DFT-LDA run on SnGe2SiO8 in Cmmm (remark: doubtful: it includes the strain energy of another functional's geometry) finished: E_form = -2.24 eV atom⁻¹
rev-vdW-DF2 run on ordered W0.5Mo0.5Se0.25Te1.75 in P3m1, (0001) in-plane biaxial strain of -2% finished: hole effective mass (harmonic mean over directions) = 0.732 m₀, energy difference ΔE with respect to the unstrained lattice = 10.47 meV per atom, ⟨σ_∥⟩ (tension positive) = -3.444 GPa
PBE+D3(BJ) run on Bi3Te2Se in P3m1, uniaxial strain ∥ [1-100]: -1.5% finished: ⟨ε_⊥⟩ = 0.520 %
GGA-PBEsol run on LuScTa2O8 in P2, (001)-plane biaxial strain: -2.25%, cell clamped out of plane finished: average distance from each atom to its closest neighbor = 1.944 angstrom, minimum first-shell distance around Sc = 2.065 angstrom, distance from scandium to the furthest atom in its first coordination sphere = 2.141 angstrom
GGA-PBE run on ordered In0.5Ga0.5As0.5Sb0.5 in Pmm2, (100) in-plane biaxial strain of -0.8% finished: mean atomic volume = 29.8 A^3/atom
MACE-MPA-0 (machine-learned potential) run on ordered Mg0.5Cd0.5ScV in Cmmm, (001) in-plane biaxial strain of +0.8% finished: mean atomic volume = 19.8 A^3/atom
GGA-PBEsol run on HfGeO4 in Pmn21, -1.6% biaxial strain in the (001) plane finished: a-axis length = 3.772 angstrom, b-axis length = 6.050 angstrom, length of lattice vector c = 9.237 angstrom, density ρ = 4.964 g/cm3, average distance from each atom to its closest neighbor = 1.825 angstrom, minimum first-shell distance around Hf = 1.910 angstrom
PET-OMat-S (machine-learned potential) run on ZrSi3C2Ge2 in Pm finished: E_form = -0.03 eV atom⁻¹
SCAN run on Cs2TlPb3I9 in P-3m1 finished: calculated smallest direct gap = 1.650 eV
SevenNet-l3i5 (machine-learned potential) run on CuZn3O4 in Cm finished: mean atomic volume = 12.3 A^3/atom
GGA-PBEsol run on K2CoNiF6 in P4/mmm, (001) in-plane biaxial strain of -0.5% (remark: doubtful: the run may have ended in a false, metastable or unconverged electronic or spin state) finished: relative change in the (001) interplanar spacing = 0.615 %
PBEsol+SOC run on ordered Sn0.5Ge0.25Si0.25 in Pmm2, (001) in-plane biaxial strain of +0.75% finished: DOS within ~0.2 eV of E_F = 0.070 states/eV per atom